DFT results

Crystal  Symmetry  System  Theory  m_e* [m₀]  observed
SnC  P63mc, No. 186  shear strain of +1.5% between the [1-100] and [11-20] directions  DFT-PBEsol  0.08  -
Ba2AgInO4  P4/mmm, No. 123  -  PW91  0.27  -
cubic LaAlO3  Pm-3m  -  DFT-PBE  0.58  -
14H-SiC  P3m1, No. 156  -  DFT-PBE  0.47  SiC (phase not stated): electron mass 0.6 m_e
CuPt-ordered GaP0.5As0.5  R3m, No. 160  -  PBE+SOC  0.09  -
Y2AlGaO6  R3, No. 146  -  DFT (LDA)  0.58  -
Sc2GaAl2Sb5  Cc, No. 9  -  DFT-PBEsol  0.70  -
InGaAlP3  P63mc, No. 186  -  DFT (LDA)  0.12  -